r2SCAN+rVV10 run on Ga2AlSb3 (I-4m2, tetragonal) finished: d_NN(Ga–Sb) = 2.65 Å, d_NN(Al–Sb) = 2.66 Å
DFT (r2SCAN) run on Mn2Fe2Ni2GaAl (P-4m2, tetragonal) finished: d_NN(Mn–Ni) = 2.49 Å, d_NN(Ni–Al) = 2.49 Å, d_NN(Fe–Ga) = 2.50 Å, d_NN(Mn–Fe) = 2.50 Å
DFT (r2SCAN) run on Ge2ClF4 (P1, triclinic) finished: d_NN(Ge–F) = 1.76 Å, d_NN(Ge–Cl) = 2.30 Å
DFT (r2SCAN) run on Ca3Pt4Ga7 (C2/m) finished: d_NN(Pt–Ga) = 2.52 Å, d_NN(Ca–Pt) = 2.94 Å, d_NN(Ca–Ga) = 3.03 Å
r2SCAN+rVV10 run on KBeGaBr4 (P21/m, monoclinic) finished: d_NN(Be–Br) = 2.17 Å, d_NN(Ga–Br) = 3.02 Å, d_NN(K–Br) = 3.19 Å
r2SCAN+U run on Co2O3 (Pbcn, orthorhombic) finished: d_NN(Co–O) = 1.85 Å
DFT (r2SCAN) run on Hf2CuAuGa2 (P3m1, trigonal) finished: d_NN(Cu–Ga) = 2.49 Å, d_NN(Au–Ga) = 2.53 Å, d_NN(Hf–Cu) = 2.80 Å, d_NN(Hf–Ga) = 2.83 Å
DFT (r2SCAN) run on La3B4 (Immm, orthorhombic) finished: distance between nearest boron atoms = 1.64 Å, d_NN(La–B) = 2.77 Å